Computed values

At the r²SCAN+rVV10 level, monoclinic P21/c ZrO2 with 3.12% cation-site Co doping and 1.56% of O sites vacant for charge compensation (no applied stress, one SQS realization with cell contents Zr31CoO63) shows a mean Bader charge on Co atoms of 1.37 e, a mean Bader charge on Zr atoms of 2.68 e and a mean Bader charge on O atoms of -1.34 e.

According to r²SCAN+rVV10, ZrO2:Co (Pca2₁, 9.38% cation-site substitution, 4.69% of O sites vacant for charge balance) (no applied stress, one SQS realization with cell contents Zr29Co3O61) has a mean Bader charge on Co atoms of 1.37 e, a mean Bader charge on Zr atoms of 2.68 e and a mean Bader charge on O atoms of -1.34 e.

At the r²SCAN+rVV10 level, monoclinic P21/c HfO2 with 6.25% cation-site Co doping and 3.12% of O sites vacant for charge compensation (no applied stress, one SQS realization with cell contents Hf30Co2O62) shows a mean Bader charge on Co atoms of 1.36 e, a mean Bader charge on Hf atoms of 2.72 e and a mean Bader charge on O atoms of -1.36 e.